Simulation summary

BaGeTeO6 [P-6c2] by r2SCAN -> magnetic moment per atom 0.0 Bohr magnetons per atom
tetragonal As2Ni4Zr [P42/mnm], (201) surface plane by r2SCAN+rVV10 -> E_surf 1.9 J/m²